Simulation summary

PBE gives rhombohedral MgCdZn2O4 (space group R3m) ((0001)-plane biaxial strain: +1.5%) a strain normal to the (0001) plane of -1.100 %. PBEsol gives orthorhombic zinc germanium nitride ((001)-plane biaxial strain: -1.5%) a longest distance from Ge to its first shell of neighbours of 1.864 Å. PBE gives tetragonal ScTaO4 (scandium tantalate) (space group P-4m2) a mean electron mass of 0.68 electron masses. PBE+D3(BJ) gives trigonal ReSSe (space group P-3m1) an elastic constant C33 of 74.01 GPa, an elastic constant C44 of 18.36 GPa and a Poisson's ratio (Hill average) of 0.266.